Simulation summary

Compound, Space group, Case, Functional, Result
tetragonal PtNiCuAl₃, P4mm, "neutral platinum vacancy (V_Pt), 24-atom cell", PBEsol, density of states within about 0.4 eV of the Fermi level 0.291 states/eV per atom
Ti8CN3, C222, -, PBEsol, density of states within about 0.4 eV of the Fermi level 0.504 states/eV per atom; energy of mixing from Ti2N and Ti2C in the I41/amd structure -6.504 meV/atom
Ge3C, R3m, -, PBE, density of states within about 0.4 eV of the Fermi level 0.149 states/eV per atom
orthorhombic chromium monoboride, -, -, revTPSS, density of states within about 0.4 eV of the Fermi level 0.673 states/eV per atom
ThCr2Si2-type BaZn₂P₂, -, "selenium dopant on a phosphorus site (Se_P), 1 in 10", r2SCAN+D3(BJ), density of states within about 0.4 eV of the Fermi level 0.133 states/eV per atom
orthorhombic Ta₂WMoS₈, Pmm2, -, PBE+D3(BJ), density of states within about 0.4 eV of the Fermi level 0.418 states/eV per atom
VNbO4, I41md, -, PBEsol, density of states within about 0.4 eV of the Fermi level 0.407 states/eV per atom; spin polarisation near the Fermi level 76.15 %; largest spin moment on one atom 1.285 μB
rhombohedral In (indium), R3̄m, "neutral hydrogen interstitial (Hᵢ), 27-atom cell", PBEsol, density of states within about 0.4 eV of the Fermi level 0.427 states/eV per atom